{"formula": "triclinic Ga3 Sr3 Zn8", "sg": "#2", "xc": "vdW-DF-cx", "DOS near EF (about ±0.4 eV) [states/eV per atom]": 0.415}